[r2SCAN + spin-orbit coupling] tetragonal TlSe in I4/mcm (remark: The undoped crystal's own electrons and holes change the coefficient by 10 μV/K or more up to 10¹⁸ per cm³ at 300 K, up to 10¹⁹ at 600 K and up to 10²⁰ at 900 K, and the second set's often at heavier doping and lower temperature too. Those values, of which some even have their sign reversed, hang on the gap, and on giving electrons and holes the same relaxation time. r2SCAN usually makes a gap too narrow. HSE06 gives these bands a gap of 0.44 eV): S_undoped(300 K) = -142 μV K⁻¹, S_undoped(600 K) = -113 μV K⁻¹, S_undoped(900 K) = -107 μV K⁻¹
[r2SCAN + spin-orbit coupling] CaZn2N2 in No. 164: S_undoped(600 K) = -597 μV K⁻¹, S_undoped(900 K) = -387 μV K⁻¹